{"compound": "Ta₄Se₃S₅", "space_group": "Cm", "system": "ordered Cm structure with 50% unlike-atom pairs", "method": "rev-vdW-DF2", "remark": "doubtful: it includes the strain energy of another functional's geometry", "energy per atom referenced to the Cm-ordered phase with 58% unlike pairs [meV/atom]": 1.465}